First-principles data

the aqueous cleavage of the Si-N bond of Si(NH2)3-NH2 (a cluster model of silicon nitride) by NH2OH (by its O), 3 further explicit waters, etchant at 1 mol/L, associative path | ωB97M-V/SMD//B3LYP-D4 (remark: this method missed its lab check; ωB97M-V's Si-N barriers are far below those from measured etch rates) | ΔE‡_elec(gas) contribution to ΔG‡ (25 °C): 30.7 kJ mol⁻¹ | continuum solvation component of the Gibbs free energy barrier at 25 °C: -22.5 kJ mol⁻¹ | vibrational zero-point term in the activation Gibbs energy at T = 25 °C: 5.0 kJ mol⁻¹ | ΔH‡_thermal (25 °C, excl. ZPE): 0.1 kJ mol⁻¹ | contribution of the entropy of activation to ΔG‡ at 25 °C (−TΔS‡): 50.0 kJ mol⁻¹
breaking of the germanium–oxygen bond of Ge(OH)$_3$-OSi(OH)$_3$, a cluster mimicking the oxide formed from SiGe, by the F⁻ ion in water, associative pathway, 3 additional explicit waters, etchant concentration 1 mol/L | ωB97M-V/SMD//B3LYP-D4 (remark: this method missed its lab check) | ΔE‡_elec(gas) contribution to ΔG‡ (25 °C): 51.3 kJ mol⁻¹ | continuum solvation component of the Gibbs free energy barrier at 25 °C: 12.7 kJ mol⁻¹ | vibrational zero-point term in the activation Gibbs energy at T = 25 °C: -3.2 kJ mol⁻¹ | ΔH‡_thermal (25 °C, excl. ZPE): -3.3 kJ mol⁻¹ | contribution of the entropy of activation to ΔG‡ at 25 °C (−TΔS‡): 6.8 kJ mol⁻¹
the aqueous cleavage of the Si-O bond of Si(OSiH3)2(OH)-OSiH3 (a cluster model of SiO2) by H2O2 (keeping its O-O bond), 3 further explicit waters, etchant at 1 mol/L, associative path | ωB97M-V/SMD//B3LYP-D4 (remark: this method missed its lab check) | ΔE‡_elec(gas) contribution to ΔG‡ (25 °C): -22.2 kJ mol⁻¹ | continuum solvation component of the Gibbs free energy barrier at 25 °C: 41.0 kJ mol⁻¹ | vibrational zero-point term in the activation Gibbs energy at T = 25 °C: 1.6 kJ mol⁻¹ | ΔH‡_thermal (25 °C, excl. ZPE): -5.8 kJ mol⁻¹ | contribution of the entropy of activation to ΔG‡ at 25 °C (−TΔS‡): 70.0 kJ mol⁻¹
wet chemical oxidation of the Ge-Si bond in SiGe (cluster model Ge(SiH$_3$)(OH)$_2$-SiH$_3$) by aqueous Cl$_2$, 3 extra explicit waters, c(etchant) = 1 mol/L, oxidation in one step | ωB97M-V/SMD//B3LYP-D4 (remark: this method missed its lab check; ωB97M-V's barriers for Ge and SiGe are far above those from measured etch rates) | ΔE‡_elec(gas) contribution to ΔG‡ (25 °C): -3.1 kJ mol⁻¹ | continuum solvation component of the Gibbs free energy barrier at 25 °C: 25.6 kJ mol⁻¹ | vibrational zero-point term in the activation Gibbs energy at T = 25 °C: 6.4 kJ mol⁻¹ | ΔH‡_thermal (25 °C, excl. ZPE): -0.2 kJ mol⁻¹ | contribution of the entropy of activation to ΔG‡ at 25 °C (−TΔS‡): 52.3 kJ mol⁻¹
cleavage of the Si–O bond by aqueous F⁻ in the Si(OSiH$_3$)$_2$F-OSiH$_3$ cluster model of SiO$_2$, associative pathway, 3 additional explicit waters, etchant concentration 1 mol/L | ωB97M-V/SMD//B3LYP-D4 (remark: this method missed its lab check) | ΔE‡_elec(gas) contribution to ΔG‡ (25 °C): -30.4 kJ mol⁻¹ | continuum solvation component of the Gibbs free energy barrier at 25 °C: 21.6 kJ mol⁻¹ | vibrational zero-point term in the activation Gibbs energy at T = 25 °C: 7.6 kJ mol⁻¹ | ΔH‡_thermal (25 °C, excl. ZPE): -13.6 kJ mol⁻¹ | contribution of the entropy of activation to ΔG‡ at 25 °C (−TΔS‡): 91.6 kJ mol⁻¹
wet-etch step in which aqueous HF$_2$⁻ and NH$_4$⁺ together break the Si-Ge bond of the SiGe model Si(GeH$_3$)(OH)$_2$-GeH$_3$, extra explicit H2O: 3, etchant: 1 mol/L, preassociated, mechanism: associative | ωB97M-V/SMD//B3LYP-D4 (remark: this method missed its lab check; ωB97M-V's barriers for Ge and SiGe are far above those from measured etch rates) | ΔE‡_elec(gas) contribution to ΔG‡ (25 °C): -30.9 kJ mol⁻¹ | continuum solvation component of the Gibbs free energy barrier at 25 °C: 5.7 kJ mol⁻¹ | vibrational zero-point term in the activation Gibbs energy at T = 25 °C: 11.0 kJ mol⁻¹ | ΔH‡_thermal (25 °C, excl. ZPE): -1.9 kJ mol⁻¹ | contribution of the entropy of activation to ΔG‡ at 25 °C (−TΔS‡): 58.5 kJ mol⁻¹
the aqueous oxidation of the Si-Sn bond of Si(OH)3-SnH3 (a cluster model of SiGeSn) by H2O2, 3 further explicit waters, etchant at 1 mol/L, multistep oxidation | ωB97M-V/SMD//B3LYP-D4 (remark: this method missed its lab check) | ΔE‡_elec(gas) contribution to ΔG‡ (25 °C): 13.9 kJ mol⁻¹ | continuum solvation component of the Gibbs free energy barrier at 25 °C: -1.6 kJ mol⁻¹ | vibrational zero-point term in the activation Gibbs energy at T = 25 °C: 2.4 kJ mol⁻¹ | ΔH‡_thermal (25 °C, excl. ZPE): -3.7 kJ mol⁻¹ | contribution of the entropy of activation to ΔG‡ at 25 °C (−TΔS‡): 59.4 kJ mol⁻¹
the aqueous cleavage of the Sn-O bond of Sn(OH)2F-OSn(OH)3 (a cluster model of SnO2) by F⁻, 3 further explicit waters, etchant at 1 mol/L, a path on which the metal first binds the new group | ωB97M-V/SMD//B3LYP-D4 (remark: this method missed its lab check; the metal has fewer neighbors than in many solids, so may react far more easily than its film; the metal may hold too few waters; ωB97M-V's barriers on metals are below measured ones; forms with a further bridge, which can be much lower, were left out) | ΔE‡_elec(gas) contribution to ΔG‡ (25 °C): 14.8 kJ mol⁻¹ | continuum solvation component of the Gibbs free energy barrier at 25 °C: 37.1 kJ mol⁻¹ | vibrational zero-point term in the activation Gibbs energy at T = 25 °C: 0.2 kJ mol⁻¹ | ΔH‡_thermal (25 °C, excl. ZPE): -0.4 kJ mol⁻¹ | contribution of the entropy of activation to ΔG‡ at 25 °C (−TΔS‡): 0.2 kJ mol⁻¹
the aqueous cleavage of the In-As bond of In(OH)2(H2O)-AsH2 (a cluster model of InAs) by H2SO4, 3 further explicit waters, etchant at 1 mol/L, its parts already together, a path on which the metal first binds the new group | ωB97M-V/SMD//B3LYP-D4 (remark: this method missed its lab check; the metal has fewer neighbors than in many solids, so may react far more easily than its film; the metal may hold too few waters; ωB97M-V's barriers on metals are below measured ones) | ΔE‡_elec(gas) contribution to ΔG‡ (25 °C): 145.0 kJ mol⁻¹ | continuum solvation component of the Gibbs free energy barrier at 25 °C: -37.5 kJ mol⁻¹ | vibrational zero-point term in the activation Gibbs energy at T = 25 °C: -14.9 kJ mol⁻¹ | ΔH‡_thermal (25 °C, excl. ZPE): -1.9 kJ mol⁻¹ | contribution of the entropy of activation to ΔG‡ at 25 °C (−TΔS‡): 3.9 kJ mol⁻¹
aqueous-phase scission of the silicon–oxygen bond in Si(OH)$_3$-OSiH$_3$ (a molecular model for SiO$_2$) by HF, associative pathway, 6 additional explicit waters, etchant concentration 1 mol/L | ωB97M-V/SMD//B3LYP-D4 (remark: this method missed its lab check) | ΔE‡_elec(gas) contribution to ΔG‡ (25 °C): -38.7 kJ mol⁻¹ | continuum solvation component of the Gibbs free energy barrier at 25 °C: 10.5 kJ mol⁻¹ | vibrational zero-point term in the activation Gibbs energy at T = 25 °C: 22.3 kJ mol⁻¹ | ΔH‡_thermal (25 °C, excl. ZPE): -6.1 kJ mol⁻¹ | contribution of the entropy of activation to ΔG‡ at 25 °C (−TΔS‡): 68.1 kJ mol⁻¹
aqueous-phase Si–C scission by OH⁻ in the Si(OH)$_3$-CH$_2$SiH$_3$ cluster model of SiC or SiCO, no further explicit waters, etchant at 1 mol/L, associative path | ωB97M-V/SMD//B3LYP-D4 (remark: this method missed its lab check; with so few waters the separated reactants lie too high, so the etchant seems too reactive) | ΔE‡_elec(gas) contribution to ΔG‡ (25 °C): 24.4 kJ mol⁻¹ | continuum solvation component of the Gibbs free energy barrier at 25 °C: 58.6 kJ mol⁻¹ | vibrational zero-point term in the activation Gibbs energy at T = 25 °C: -3.9 kJ mol⁻¹ | ΔH‡_thermal (25 °C, excl. ZPE): -2.8 kJ mol⁻¹ | contribution of the entropy of activation to ΔG‡ at 25 °C (−TΔS‡): 6.5 kJ mol⁻¹
wet-etch step in which aqueous HF cleaves the Si-Si bond of the SiH$_2$(OH)-Si(SiH$_3$)(GeH$_3$)$_2$ cluster representing SiGe, associative pathway, 3 additional explicit waters, etchant concentration 1 mol/L | ωB97M-V/SMD//B3LYP-D4 (remark: this method missed its lab check) | ΔE‡_elec(gas) contribution to ΔG‡ (25 °C): 33.9 kJ mol⁻¹ | continuum solvation component of the Gibbs free energy barrier at 25 °C: -35.0 kJ mol⁻¹ | vibrational zero-point term in the activation Gibbs energy at T = 25 °C: 8.7 kJ mol⁻¹ | ΔH‡_thermal (25 °C, excl. ZPE): -0.7 kJ mol⁻¹ | contribution of the entropy of activation to ΔG‡ at 25 °C (−TΔS‡): 52.6 kJ mol⁻¹
Ge-Si bond oxidation in an aqueous medium with HO$_2$⁻ as the oxidant (SiGe represented by a GeH$_2$(SiH$_3$)-SiH$_3$ cluster), multistep oxidation in 1 M etchant with 2 extra explicit solvent waters | ωB97M-V/SMD//B3LYP-D4 (remark: this method missed its lab check; ωB97M-V's barriers for Ge and SiGe are far above those from measured etch rates) | ΔE‡_elec(gas) contribution to ΔG‡ (25 °C): -106.1 kJ mol⁻¹ | continuum solvation component of the Gibbs free energy barrier at 25 °C: 96.8 kJ mol⁻¹ | vibrational zero-point term in the activation Gibbs energy at T = 25 °C: 6.7 kJ mol⁻¹ | ΔH‡_thermal (25 °C, excl. ZPE): -1.1 kJ mol⁻¹ | contribution of the entropy of activation to ΔG‡ at 25 °C (−TΔS‡): 52.5 kJ mol⁻¹
the aqueous cleavage of the Si-O bond of Si(CH3)-O at a corner of the cage Si4O6, whose other corners bear H (a cluster model of a low-k organosilicate) by H3PO4, 3 further explicit waters, etchant at 1 mol/L, associative path | ωB97M-V/SMD//B3LYP-D4 (remark: this method missed its lab check) | ΔE‡_elec(gas) contribution to ΔG‡ (25 °C): -55.2 kJ mol⁻¹ | continuum solvation component of the Gibbs free energy barrier at 25 °C: 64.6 kJ mol⁻¹ | vibrational zero-point term in the activation Gibbs energy at T = 25 °C: 0.9 kJ mol⁻¹ | ΔH‡_thermal (25 °C, excl. ZPE): -2.5 kJ mol⁻¹ | contribution of the entropy of activation to ΔG‡ at 25 °C (−TΔS‡): 63.9 kJ mol⁻¹
aqueous cleavage of the Si-O bond of Si(OH)2-O in the ring Si(OH)2O(Si(OH)2O)2 (a cluster model of strained SiO2) by H3PO4, associative pathway, 3 additional explicit waters, etchant concentration 1 mol/L | ωB97M-V/SMD//B3LYP-D4 (remark: this method missed its lab check) | ΔE‡_elec(gas) contribution to ΔG‡ (25 °C): -118.9 kJ mol⁻¹ | continuum solvation component of the Gibbs free energy barrier at 25 °C: 116.6 kJ mol⁻¹ | vibrational zero-point term in the activation Gibbs energy at T = 25 °C: 7.5 kJ mol⁻¹ | ΔH‡_thermal (25 °C, excl. ZPE): -10.0 kJ mol⁻¹ | contribution of the entropy of activation to ΔG‡ at 25 °C (−TΔS‡): 80.2 kJ mol⁻¹
aqueous-phase Al–O bond scission by HF + H$_3$O⁺ in the Al$_2$O$_3$ model cluster Al(OH)F(H$_2$O)-OAl(OH)$_2$(H$_2$O), reactants plus 3 explicit H2O, preformed etchant complex conc. 1 M, incoming group attaches to the metal first | ωB97M-V/SMD//B3LYP-D4 (remark: this method missed its lab check; the metal has fewer neighbors than in many solids, so may react far more easily than its film; the metal may hold too few waters; ωB97M-V's barriers on metals are below measured ones; forms with a further bridge, which can be much lower, were left out) | ΔE‡_elec(gas) contribution to ΔG‡ (25 °C): 38.6 kJ mol⁻¹ | continuum solvation component of the Gibbs free energy barrier at 25 °C: 19.5 kJ mol⁻¹ | vibrational zero-point term in the activation Gibbs energy at T = 25 °C: -3.8 kJ mol⁻¹ | ΔH‡_thermal (25 °C, excl. ZPE): -0.6 kJ mol⁻¹ | contribution of the entropy of activation to ΔG‡ at 25 °C (−TΔS‡): -0.2 kJ mol⁻¹
aqueous cleavage of the Si-N bond of Si(NH2)3-NH2 (a cluster model of silicon nitride) by acetic acid, associative pathway, 3 additional explicit waters, etchant concentration 1 mol/L | ωB97M-V/SMD//B3LYP-D4 (remark: this method missed its lab check; ωB97M-V's Si-N barriers are far below those from measured etch rates) | ΔE‡_elec(gas) contribution to ΔG‡ (25 °C): -24.5 kJ mol⁻¹ | continuum solvation component of the Gibbs free energy barrier at 25 °C: -26.3 kJ mol⁻¹ | vibrational zero-point term in the activation Gibbs energy at T = 25 °C: 18.8 kJ mol⁻¹ | ΔH‡_thermal (25 °C, excl. ZPE): -4.3 kJ mol⁻¹ | contribution of the entropy of activation to ΔG‡ at 25 °C (−TΔS‡): 59.1 kJ mol⁻¹
Si-C bond breaking by the HF/H$_3$O⁺ pair in the water-solvated Si(OSiH$_3$)$_3$-CH$_3$ cluster model of a low-dielectric-constant organosilicate, extra explicit H2O: 3, etchant: 1 mol/L, preassociated, mechanism: associative | ωB97M-V/SMD//B3LYP-D4 (remark: this method missed its lab check) | ΔE‡_elec(gas) contribution to ΔG‡ (25 °C): 96.1 kJ mol⁻¹ | continuum solvation component of the Gibbs free energy barrier at 25 °C: 7.2 kJ mol⁻¹ | vibrational zero-point term in the activation Gibbs energy at T = 25 °C: 9.1 kJ mol⁻¹ | ΔH‡_thermal (25 °C, excl. ZPE): -2.0 kJ mol⁻¹ | contribution of the entropy of activation to ΔG‡ at 25 °C (−TΔS‡): 63.7 kJ mol⁻¹
aqueous oxidation of the Si-Ge bond of SiH-Ge at a corner of a ten-atom cage cut from silicon and capped with H, as on a (111) face, with Si elsewhere (a cluster model of SiGe) by HO2⁻, multistep oxidation in 1 M etchant with 3 extra explicit solvent waters | ωB97M-V/SMD//B3LYP-D4 (remark: this method missed its lab check; ωB97M-V's barriers for Ge and SiGe are far above those from measured etch rates) | ΔE‡_elec(gas) contribution to ΔG‡ (25 °C): -99.5 kJ mol⁻¹ | continuum solvation component of the Gibbs free energy barrier at 25 °C: 105.5 kJ mol⁻¹ | vibrational zero-point term in the activation Gibbs energy at T = 25 °C: 2.1 kJ mol⁻¹ | ΔH‡_thermal (25 °C, excl. ZPE): 2.6 kJ mol⁻¹ | contribution of the entropy of activation to ΔG‡ at 25 °C (−TΔS‡): 50.4 kJ mol⁻¹
the aqueous cleavage of the Ge-O bond of Ge(OH)3-OGeH3 (a cluster model of GeO2) by HF2⁻, 3 further explicit waters, etchant at 1 mol/L, associative path | ωB97M-V/SMD//B3LYP-D4 (remark: this method missed its lab check) | ΔE‡_elec(gas) contribution to ΔG‡ (25 °C): -101.7 kJ mol⁻¹ | continuum solvation component of the Gibbs free energy barrier at 25 °C: 62.5 kJ mol⁻¹ | vibrational zero-point term in the activation Gibbs energy at T = 25 °C: 13.9 kJ mol⁻¹ | ΔH‡_thermal (25 °C, excl. ZPE): -4.0 kJ mol⁻¹ | contribution of the entropy of activation to ΔG‡ at 25 °C (−TΔS‡): 65.8 kJ mol⁻¹
OH⁻-induced Si–Si bond breaking in water at a Si(OH)F-Si edge position of the H-passivated Si10 cage mimicking Si(100), associative pathway, 3 additional explicit waters, etchant concentration 1 mol/L | ωB97M-V/SMD//B3LYP-D4 (remark: this method missed its lab check) | ΔE‡_elec(gas) contribution to ΔG‡ (25 °C): 22.8 kJ mol⁻¹ | continuum solvation component of the Gibbs free energy barrier at 25 °C: 31.9 kJ mol⁻¹ | vibrational zero-point term in the activation Gibbs energy at T = 25 °C: -3.6 kJ mol⁻¹ | ΔH‡_thermal (25 °C, excl. ZPE): -6.2 kJ mol⁻¹ | contribution of the entropy of activation to ΔG‡ at 25 °C (−TΔS‡): 14.4 kJ mol⁻¹
the aqueous cleavage of the Si-O bond of SiH2(OSiH3)-OSiH3 (a cluster model of hydrogen silsesquioxane) by HF, 3 further explicit waters, etchant at 1 mol/L, associative path | ωB97M-V/SMD//B3LYP-D4 (remark: this method missed its lab check) | ΔE‡_elec(gas) contribution to ΔG‡ (25 °C): 37.8 kJ mol⁻¹ | continuum solvation component of the Gibbs free energy barrier at 25 °C: -45.5 kJ mol⁻¹ | vibrational zero-point term in the activation Gibbs energy at T = 25 °C: 3.2 kJ mol⁻¹ | ΔH‡_thermal (25 °C, excl. ZPE): -2.4 kJ mol⁻¹ | contribution of the entropy of activation to ΔG‡ at 25 °C (−TΔS‡): 57.9 kJ mol⁻¹
the aqueous cleavage of the Si-Cl bond of Si(SiH3)3-Cl (a cluster model of silicon after a halogen's etch) by F⁻, 6 further explicit waters, etchant at 1 mol/L, associative path | ωB97M-V/SMD//B3LYP-D4 (remark: this method missed its lab check; rough, as its top isn't a saddle) | ΔE‡_elec(gas) contribution to ΔG‡ (25 °C): 130.6 kJ mol⁻¹ | continuum solvation component of the Gibbs free energy barrier at 25 °C: -70.9 kJ mol⁻¹ | vibrational zero-point term in the activation Gibbs energy at T = 25 °C: -4.9 kJ mol⁻¹ | ΔH‡_thermal (25 °C, excl. ZPE): 1.4 kJ mol⁻¹ | contribution of the entropy of activation to ΔG‡ at 25 °C (−TΔS‡): -4.2 kJ mol⁻¹
the aqueous cleavage of the Si-N bond of Si(NHSiH3)2(OH)-NHSiH3 (a cluster model of silicon nitride) by NH3, 3 further explicit waters, etchant at 1 mol/L, associative path | ωB97M-V/SMD//B3LYP-D4 (remark: this method missed its lab check; ωB97M-V's Si-N barriers are far below those from measured etch rates) | ΔE‡_elec(gas) contribution to ΔG‡ (25 °C): 66.8 kJ mol⁻¹ | continuum solvation component of the Gibbs free energy barrier at 25 °C: -45.8 kJ mol⁻¹ | vibrational zero-point term in the activation Gibbs energy at T = 25 °C: 13.5 kJ mol⁻¹ | ΔH‡_thermal (25 °C, excl. ZPE): -1.2 kJ mol⁻¹ | contribution of the entropy of activation to ΔG‡ at 25 °C (−TΔS‡): 56.1 kJ mol⁻¹